Computed values

## α-cristobalite SiO2(101) surface with a single-silanol density of 4.9 nm⁻², reaction O-Sb(OEt)2* → O-Sb(OH)(OEt)* + CH2=CH2 (alkene elimination; following O-H* + Sb(OEt)3 → O-Sb(OEt)2* + EtOH; the grafted Sb is bonded to one O of the surface), A = 1.63 nm² per surface cell
RPBE//r²SCAN+rVV10 results
remark: not checked against measurements
activation barrier: 2.02 eV
reverse barrier (from the adsorbed products): 1.49 eV

## Ge(111) surface with each topmost Ge atom bonded to one H atom, etch step (*Ge)GeH2F → *GeF + GeH2(g) (GeH2 leaving), simulation cell of 1.25 nm²
HSE06-D3(BJ)//r²SCAN+rVV10 results
remark: r2SCAN+rVV10 missed its lab check on barriers; the products lie above the transition state; the saddle covers only part of the step
activation barrier: 1.72 eV
overall barrier (largest rise from any state to a later one, desorption included): 2.47 eV

## Si(100)-(2×1):F with one F on each dimer atom, etch step (*Si)2(*SiF)GeF → the surface without it + GeF2(g) (GeF2 leaving, with its neighbour's F; Ge in place of the reacting Si atom), surface area of 1.18 nm² per cell
r²SCAN+rVV10 results
remark: this method missed its lab check on barriers; for the first to leave a perfect terrace; the products lie above the transition state; the saddle covers only part of the step
activation barrier: 2.08 eV

## β-Si3N4(0001) with 6.0 NH2 and 6.0 NH per nm², reaction N-H* + Ta(NtBu)(NMe2)3 → N-Ta(NtBu)(NMe2)2* + HNMe2 (first ligand exchange), 1.50 nm² cell
HSE06-D3(BJ)//r²SCAN+rVV10 with a ωB97M-V cluster correction results
remark: r2SCAN+rVV10 missed its lab check on barriers
activation barrier (from the adsorbed state): 0.78 eV
transition-state energy (relative to the separated reactants): -0.18 eV
reverse barrier (from the adsorbed products): 0.78 eV
overall barrier (largest rise from any state to a later one, desorption included): 0.78 eV